DFT results

Calculations on the reactant complex (RC) for the ligand-exchange reaction Sn(CH3)Cl + Al(CH3)3 → Sn(CH3)2 + Al(CH3)2Cl in the gas phase (spin singlet) with r²SCAN-D4//ωB97X-D3(BJ) (remark: not checked against measurements) yield an enthalpy relative to the separated reactants at 298 K of -50.1 kJ/mol.